Crystal  System  Method  Remark  Result
pristine monoclinic HfO2(-111)  surface Hf atom (bonded to 6 O, and to Br of the adsorbate; 1.3 Å below the adsorbate-free surface's top heavy atom; one of 2 alike) beside reacted Br2 (split into Br (on Hf) and Br (on O)), coverage 0.76 per nm²  r2SCAN ΔSCF on r2SCAN+rVV10 geometries  its lab check passed, but had no case like this; its calibration, in a metal, may not carry over; other products may be lower; less sure for a transition metal in a compound  Hf 4f7/2 core ionization energy (relative to the vacuum level of the surface with no adsorbate, calibrated using one experimental peak) 21.67 eV
amorphous In-Ga oxide (In:Ga = 2:1)  In atom (bonded to 5 O; 3.90 Å from the defect) at an O vacancy (charge 0; the missing O was bonded to 2 In and 1 Ga; nearest metals In at 1.7 Å, Ga at 1.9 Å, In at 2.4 Å, In at 3.4 Å and In at 3.4 Å)  HSE06 on r2SCAN geometries  such values missed their lab check, which had only other elements; a learned potential made the glass; it may ionize in a larger cell  ¹¹⁵In quadrupolar coupling constant C_Q 378 MHz